Computed values

With PBEsol, we obtain for triclinic BaAlGaSiSe₆ [P1, No. 1] a mean electron effective mass of 0.41 m_e.
With BEEF-vdW, we obtain for Hf10PbSi [C2/m] (remark: doubtful: it includes the strain energy of another functional's geometry) a formation energy of -0.05 eV/atom.
Calculations on tetragonal BaRuIrGe₂ [I4̄m2, No. 119] with r2SCAN yield a resistivity times mean free path, ρλ (along c) of 13.29 10⁻¹⁶ Ω m².
With r²SCAN+rVV10, we obtain for rhombohedral MgFeF₆ [R3̄, No. 148] a volume of 11.5 Å³/atom.